Calculated properties

- clean (0001) facet of Ru, reaction [C4H9S]* + TiI4 → I* + [C4H9S]TiI3 at a full inhibitor layer of butanethiol (bound by BuSH → C4H9S* + ½ H2; 5.7 per nm²), 1.57 nm² supercell: rev-vdW-DF2//r2SCAN+rVV10 (remark: not checked against measurements) reaction energy to the adsorbed products, relative to the separated reactants 0.65 eV, ΔE_r for non-interacting reactants going to non-interacting products 0.73 eV
- amorphous HfO2 with 6.7×10¹⁴ OH/cm², reaction O-H* + LaCp3 → O-La(C5H5)2* + CpH (LaCp3 = tris(cyclopentadienyl)lanthanum) at a full inhibitor layer of butanethiol (bound by BuSH + OH* → C4H9S* + H2O; 3.3 per nm²), less one molecule per cell,, lateral cell area 1.19 nm², under 10 Pa of gas: transition-state theory on rev-vdW-DF2//r2SCAN+rVV10 (remark: not checked against measurements; one patch of a glass that a learned potential made; with estimated vibrations) Arrhenius parameter E_a for the rate constant from the adsorbed state at 250 °C 0.70 eV, log k (base 10, k in s⁻¹) for the surface reaction from the adsorbed state at 250 °C 6.4, log10 of the backward rate constant (s⁻¹) at 250 °C 9.6, Arrhenius-form activation energy for release of the gaseous product from the surface at 250 °C 0.55 eV, decadic logarithm of the rate constant for release of the gaseous product from the surface in s⁻¹ at 250 °C 11.0, log10 of the probability of reaction per gas-surface collision at 250 °C -0.6
- amorphous SiO2 with 4.1×10¹⁴ OH/cm², (ethylcyclopentadienyl)(pyrrolyl)ruthenium adsorbed on a full inhibitor layer of (dimethylamino)trimethylsilane (bound by SiMe3(NMe2) + H* → SiC3H9* + C2H7N; 2.8 per nm²), 1.45 nm² supercell: rev-vdW-DF2//r2SCAN+rVV10 (remark: not checked against measurements; one patch of a glass that a learned potential made; the slab has a lower form) molecular adsorption energy (negative if bound) -0.54 eV
- pristine (100) surface of TiN, bis(acetylacetonato)dicarbonylruthenium adsorbed on a full inhibitor layer of bis(dimethylamino)dimethylsilane (bound by SiMe2(NMe2)2 → SiC4H12N* + C2H6N*; 1.1 per nm²), less one molecule per cell,, 1.78 nm² supercell: rev-vdW-DF2//r2SCAN+rVV10 (remark: not checked against measurements) molecular adsorption energy (negative if bound) -3.48 eV
- bare W(110), reaction C5H14NSi* + H2 → SiMe3(NMe2) + H* at a full inhibitor layer of (dimethylamino)trimethylsilane (bound by SiMe3(NMe2) → SiC5H14N* + ½ H2; 2.0 per nm²), 1.48 nm² cell: optB88-vdW//r2SCAN+rVV10 (remark: r2SCAN+rVV10 missed its lab check on layers' densities and losses) reaction energy to the adsorbed products, relative to the separated reactants -0.49 eV, ΔE_r for non-interacting reactants going to non-interacting products 0.57 eV, desorption energy of the gaseous by-product 1.07 eV
- clean (111) facet of Cu, TiI4 adsorbed on a full inhibitor layer of aniline (bound by aniline → C6H6N* + ½ H2; 5.4 per nm²), 1.48 nm² supercell: r2SCAN+rVV10 shortest distance from the molecule's I to an inhibitor's H 3.18 Å, vertical position of the precursor's Ti atom relative to the topmost non-hydrogen atom of the unperturbed layer, positive above 4.2 Å, net charge of the adsorbed molecule by Bader charge analysis -0.16 e